Simulation summary

- bare (110)-oriented tantalum surface, ordered monolayer of the phosphonic acid C6H7O3P (R-PO(OH)2 → RPO3H* + ½ H2, R = phenyl), packing density 3.72 molecules/nm², 2 per supercell: optB88-vdW on rev-vdW-DF2 geometries (remark: this kind of calculation missed its lab check; such changes were mostly too negative; noisy by about 0.05 eV) work-function modification Δϕ due to the coating -2.60 eV
- SiHCl(ads) → SiH(ads) + Cl(ads) on the Rh(211) surface: r²SCAN+rVV10//rev-vdW-DF2 (remark: not checked against measurements; the slab's lower magnetic state isn't used) reaction energy at infinite separation of the adsorbed species -1.31 eV
- Rh_2 cluster on monolayer MoTe2, putative global minimum, unreacted with the surface: HSE06+D3(BJ)//r²SCAN+rVV10 (remark: the same calculation in r2SCAN+rVV10 missed its lab check; an atom lies within the surface; a much lower form may have been missed) energy gain per atom on clustering of isolated adatoms (positive if clustering is favorable) 0.70 eV, detachment energy of one atom to an isolated adatom 1.40 eV, cluster binding energy per atom with respect to atoms in vacuum (> 0 if bound) 3.58 eV
- Cu (copper) (space group Fm-3m, #225), foreign Al atom on the (111) crystal face, surface: unreconstructed (557), step type: A, terrace width: 12.4 Å, step length per Al: 7.6 Å, substitution site: step-edge Cu: GGA-PBEsol (remark: converged only to about 0.04 eV) work function change relative to the clean surface 0.04 eV
- the gas-phase reaction In(triaz) → In + triaz, triaz: 1,3-diisopropyltriazenido: PBE0-D3(BJ) (remark: not checked against measurements; spin-orbit coupling is treated only roughly) enthalpy of bond dissociation at 298 K 285.6 kJ/mol, ΔS(298 K, 1 bar) for the reaction 130 J/(mol K)
- ionizing collision of an electron with a free CHBr molecule producing CH + Br⁺ + 2e: B2GP-PLYP-D3(BJ)//ωB97X-D3(BJ) (remark: this method's mean absolute error is over its lab check's limit; a ground state's spin is unsure) thermodynamic threshold (T = 0 K) 14.92 eV
- Ru⁺ + OH + 2e⁻ product channel in the electron ionization of gas-phase Ru(OH): ωB97M-V//ωB97X-D3(BJ) (remark: not checked against measurements; an atom's spin-orbit lowering may be too small) thermodynamic threshold (T = 0 K) 10.33 eV
- TiSi2 (titanium disilicide) (space group Fddd, #70), Mn-for-Ti substitution (Mn_Ti): r²SCAN partial charge on manganese from Bader analysis 0.34 e, magnetic moment on the Mn atom 2.32 μB, defect relaxation volume -5.7 Å³, shortest Mn-Si interatomic distance 2.50 angstrom, shortest Mn-Ti interatomic distance 3.20 angstrom
- amorphous SiO2 with 4.1 OH/nm², reaction O-[C5H13O2Si]* + HfCl4 → O-HfCl3* + [C5H13O2Si]Cl at a full inhibitor layer of trimethoxy(propyl)silane (bound by Si(nPr)(OMe)3 + H* → SiC5H13O2* + CH4O; 2.8 per nm²), less one molecule per cell,, A = 1.45 nm², P = 10 Pa: transition-state theory on r²SCAN+rVV10 (remark: not checked against measurements; an unconfirmed saddle; one patch of a glass that a learned potential made; the separated products may be too high; the slab has a lower form; with estimated vibrations) log10(net TOF / s⁻¹) at 150 °C, without competing reactions -12.0, log10(net TOF / s⁻¹) at 250 °C, without competing reactions -8.4, log10(net TOF / s⁻¹) at 350 °C, without competing reactions -7.1
- Al-doped, O-deficient tetragonal ZrO2 (P42/nmc) with Al on 6.25% of cation sites and compensating vacancies on 1.56% of O sites, in-plane lattice fixed to the polar phase's (111) plane at 0% biaxial strain, most stable orientation of this phase, one Zr30Al2O63 special quasirandom structure: DFT-LDA (remark: not checked against measurements) shortest edge length of the pseudo-cubic unit cell 5.016 angstrom, length of the middle pseudocubic axis 5.025 angstrom, longest pseudocubic lattice parameter 5.122 angstrom
- hydroxylated wurtzite ZnO(0001), with 5.6 bridging OH per nm², C atom (in C6H18N3Sn; bonded to 3 H and N; one of 6 alike) of the adsorbed product of the step O-H* + Sn(NMe2)4 → O-Sn(NMe2)3* + HNMe2, coverage 0.92 per nm²: HSE06 ΔSCF on r²SCAN+rVV10 geometries (remark: its lab check passed, but had no case like this; the slab has an unscreened polarization field; the slab's own field lowers the top's lines by roughly 0.2 eV against the substrate's; the product may have lower forms) C 1s XPS peak position on a binding-energy scale zeroed at the adsorbate-free surface's vacuum level and calibrated with one measured line 288.98 eV
- gaseous Ti(OMe)4(py), py: pyridine: PBE0-D3(BJ) total dipole moment 3.69 D, ε_HOMO -7.06 eV, calculated HOMO/LUMO gap, ΔEH-L 5.67 eV, E_ZPE 676.7 kJ/mol, standard molar entropy S°_m(298 K) 626 J/(mol K), strongest IR band position (harmonic) 1149 1/cm
- rutile TiO2 (space group P42/mnm), vacancy of O, charge +1, spin 1/2, about Cs symmetry, nucleus: Ti with 6 O at 1.87 to 2.02 Å, 2.82 Å from the atom with the most spin: DD-PBE0 on HSE06 geometries (remark: hardly checked against measurements for such a metal; the defect's images may have set the spin's place; much of the isotropic part may be the PAW potential's error; its structure isn't quite that of the measured centre; the orbital term is left out, and may be large) A_iso(⁴⁷Ti) 4.52 MHz
- perovskite SrTiO3 with 3 Ba for Sr in 4 formula units, lowest arrangement found, (001) film clamped to the lattice of SrRuO3, space group P4mm: r²SCAN+rVV10 (remark: not checked against measurements; for one orientation of the dopants) ⟨Ba–X⟩ bond length 2.806 angstrom, shortest Ba bond length 2.753 angstrom, effective number of neighbours coordinating barium 11.8, maximum barium offset with respect to its site in the ideal structure 0.10 angstrom, ⟨Sr–X⟩ bond length 2.770 angstrom, shortest Sr bond length 2.693 angstrom
- bare (110)-oriented molybdenum surface, ordered monolayer of the thiol C11H22S (R-SH → RS* + ½ H2, R = undec-10-enyl), packing density 4.09 molecules/nm², 2 per supercell: rev-vdW-DF2 (remark: this kind of calculation missed its lab check) adlayer thickness from the outermost atom of the uncoated surface to that of the adsorbates, disregarding hydrogen 12.2 angstrom
- the gas-phase reaction Rh(EtCp)(C2H4)2 → Rh(C2H4)2 + EtCp: a collision-limit estimate on ωB97M-V//PBE0-D3(BJ) (remark: not checked against measurements; unsure, as CCSD(T) disagrees) log10 of an upper bound on the high-pressure rate constant in s⁻¹ at 200 °C -15.1, log10 of an upper bound on the high-pressure rate constant in s⁻¹ at 300 °C -8.8, log10 of an upper bound on the high-pressure rate constant in s⁻¹ at 400 °C -4.5
- amorphous In-Zn-O with In:Zn = 1:1, In atom (bonded to 6 O at 2.13 to 2.37 Å), pristine structure from quench run 3: r²SCAN with semicore states (remark: such values missed their lab check, which had only other elements; a learned potential made the glass) nuclear quadrupole interaction constant C_Q(¹¹⁵In) 242 MHz
- H–Si(100)(2×1) with one Si–H bond per dimer atom, surface Si atom (bonded to 3 Si, and to Al of the adsorbate; 0.1 Å above the adsorbate-free surface's top heavy atom) beside reacted Al(NMe2)3 (turned into C6H19AlN3 (with H from the slab, on Si)), at a coverage of 0.85/nm²: r²SCAN on r²SCAN+rVV10 geometries (remark: other products may be lower) ground-state Bader charge of Si -0.34 e, Bader atomic charge q(Si) in the core-hole final state, hole charge counted -1.48 e
- Si3H8/CoSi2(111) (Si-terminated, Si precoverage 16.1 nm⁻²), slab area 1.12 × 10⁻¹⁴ cm² per cell: rev-vdW-DF2 (remark: this method missed its lab check on clean surfaces) adsorption energy (negative values indicate binding) -0.49 eV, change in adsorption energy relative to the clean surface (positive = weaker binding) 0.03 eV
- the Σ99 (771)[1-10] symmetric tilt grain boundary in diamond-cubic C: r²SCAN (remark: not checked against measurements; a lower structure may exist) interfacial energy of the grain boundary 2.457 J/m2, excess volume per unit area 0.05 angstrom
- TiN(111), with a full layer of O in the places of the next N, and H on one O in three, surface O atom (bonded to 3 Ti; 0.1 Å below the surface's top heavy atom; one of 8 alike): RPBE ΔSCF on r²SCAN+rVV10 geometries (remark: its lab check passed, but had no case like this; an idealized termination) O 1s binding energy (referenced to the Fermi level, calibrated to one measured line) 530.04 eV
- Ru (ruthenium metal) (space group P63/mmc, #194), midpoint of the 1/3[1-100](0001) slip path, short supercell: RPBE on r²SCAN geometries (remark: not checked against measurements) GSFE 872 mJ/m²
- amorphous In-Ga-O with In:Ga = 1:1, Ga atom (neighbours O at 1.78, 1.79 and 1.90 Å; nearest metal In at 2.93 Å; 1.79 Å from the defect) at an O vacancy (charge +1; the missing O was bonded to 1 In and 2 Ga; nearest metals In at 1.5 Å, Ga at 1.8 Å, Ga at 3.5 Å, Ga at 3.5 Å and In at 3.5 Å): r²SCAN (remark: a learned potential made the glass; this form is never the stable one in HSE06) s-orbital spin population in the atom's PAW sphere 0.028 electrons, on-site p spin magnetisation within the PAW radius 0.061 electrons, spin-up minus spin-down d occupation in the atom's PAW sphere 0.016 electrons
- amorphous HfO2 with 6.7 OH/nm², reaction MeSH → SMe* + H* (by S-H scission; MeSH = methanethiol), 1.19 nm² of surface per supercell: optB88-vdW//r²SCAN+rVV10 (remark: not checked against measurements; one patch of a glass that a learned potential made; other bonds change too) ΔE, separated reactants → adsorbed products, annealed surface -0.62 eV